Task: estimate the rev-vdW-DF2 result for adsorbed MoOCl4 on Mo(110) with preadsorbed B at 23.2 atoms/nm² (slab cell with a surface area of 1.12 nm²) (remark: an adsorbed state may be short-lived).
Answer: q_ads (Bader) -1.13 e, work-function difference between the surface with and without the adsorbate -0.14 eV and ω_max of the adsorbate (harmonic) 831 cm^-1

Task: estimate the rev-vdW-DF2 result for CH3C(CH)O* on Al/Rh-terminated RhAl(110).
Answer: q_ads (Bader) -1.22 e, ΔΦ_ads at an area of 1.01 nm² per adsorbate -0.56 eV and ω_max of the adsorbate (harmonic) 3048 cm^-1